Compound, System, Functional, Remark, Average initial-state O 1s core-level binding energy shift relative to the same atoms in the defect-free structure [eV]
reduced-density amorphous InGaZnO₄ (ρ = 5.24 g cm⁻³), "12 O atoms (those within 4 Å of the defect) at an O vacancy (charge +2; the missing O was bonded to 2 In, 1 Ga and 1 Zn; nearest metals Zn at 1.9 Å, Ga at 2.0 Å, In at 2.3 Å, In at 3.1 Å and In at 3.6 Å)", r²SCAN, "not checked against measurements; a learned potential made the glass; includes a lasting rearrangement of the glass; without the cell's charged background, about 0.2 eV higher per unit of positive charge", 0.09